DFT results

PBEsol gives Pb4Sn2STe5 in P3m1 a computed band gap of 0.26 eV. QSGW predicts that GeBr4 in C2/c (at 8 GPa) has a computed band gap of 5.17 eV.